According to r²SCAN, the (110) face of Mg<sub>2</sub>Hf<sub>2</sub>Ti (#139) (t<sub>film</sub> = 6.4 Å) has a mean distance to the nearest neighbour of 2.938 Å, a distance between the film's outermost nuclei of 4.324 Å and a shortest distance between two atoms of 2.818 Å.